Crystal	Symmetry	Case	experiment	Theory	Remark	Result
NbV (100) surface	Cmmm, No. 65	9.6 Å thick film	-	rVV10	-	density of states within about 0.2 eV of the Fermi energy 1.137 states/eV per atom
SnGe$_4$STe$_4$	Cm, No. 8	Sb$_{\mathrm{Te}}$ defect (site 2 of 4), 1/12 substitution	-	LDA	doubtful: it includes the strain energy of another functional's geometry	substitution energy E$_{sub}$ 0.54 eV
GaAl3PSb2As	Pm	Te substituting for Sb (next to 4 Al), 1 in 8	-	r2SCAN	-	computed maximum bandgap in the neighbourhood of the Fermi energy 1.128 eV; computed energy separation between the highest filled and lowest empty states 0.000 eV
LiBC	P6$_3$/mmc, No. 194	Mg$_{\mathrm{Li}}$ defect, 1/18 substitution	-	PBE	-	substitution energy E$_{sub}$ 1.22 eV
Ni	I4/mmm	neutral H interstitial, under +1.5% of biaxial strain in the (001) plane, 27-atom cell	-	PBE	-	density of states within about 0.4 eV of the Fermi energy 1.504 states/eV per atom; DOS spin polarization near E$_F$ -67.51 %; net μ$_{spin}$ per cell 16.75 Bohr magnetons; maximum local spin moment 0.667 Bohr magnetons
rock-salt PbTe (001) surface	-	6.4 Å thick film	PbTe (cubic, Fm-3m): electron affinity 4.6 eV (298 K)	PBEsol	doubtful: the k-points may have missed a band edge, or a crossing of bands	electron affinity (EA) 3.31 eV
InGaO3	R32	-	InGaO3 (β-Ga2O3 type, C2/m): band gap 3.3 eV (approximate)	optB86b-vdW	-	computed maximum bandgap in the neighbourhood of the Fermi energy 1.712 eV; computed energy separation between the highest filled and lowest empty states 1.712 eV
rutile HfO$_2$	P4$_2$/mnm, No. 136	-	HfO2 (phase not stated): density 10.108 g/cm³ (X-ray diffraction)	PBEsol	-	a-axis length 4.825 Å; c-axis length 3.213 Å; D$_{calc}$ 9.345 g/cc; mean NN distance 2.083 Å; shortest nearest-neighbor distance 2.083 Å